{"formula": "wurtzite AlN", "sg": "P63mc, #186", "case": "antimony at the nitrogen position, charge +1, spin 1/2, about C3v symmetry, nucleus: Al with 3 N at 1.86 to 1.87 Å and 1 Sb at 2.39 Å, 2.39 Å from the atom with the most spin, mean of 3 alike", "xc": "DD-PBE0 on HSE06 geometries", "remark": "the isotropic part lacks core polarization", "isotropic ²⁷Al HFCC [MHz]": -7.00, "²⁷Al dipolar hyperfine coupling b (A∥ = a_iso + 2b) [MHz]": 1.92}